PET-OMAD-S (machine-learned potential) predicts that YMoN3 (Cmcm) has an E_form of -1.04 eV/atom.
r²SCAN+rVV10 predicts that tetragonal Fe₂Hf₃In (P4/mmm) has an E_form of -0.14 eV/atom.
SevenNet-l3i5 (machine-learned potential) gives tetragonal ordered PtCoSi₀.₅Ge₀.₅ (P4mm) an E_form of -0.45 eV/atom.
r²SCAN+rVV10 gives orthorhombic ordered BiSbSe₀.₅Te₂.₅ (Imm2) (remark: doubtful: it includes the strain energy of another functional's geometry) an E_form of -0.03 eV/atom.
MACE-MPA-0 (machine-learned potential) gives monoclinic Cu₂In₅Sr (C2/m) an E_form of -0.18 eV/atom.
PET-MAD-S 1.6 (machine-learned potential) predicts that triclinic PdPtTa₈ (P1̄) has an E_form of -0.18 eV/atom.
SevenNet-0 (machine-learned potential) gives FeNi6 (Immm) an E_form of -0.02 eV/atom.
HSE06 predicts that monoclinic AgAlO₈S₂ (C2/m) has an E_form of -1.73 eV/atom.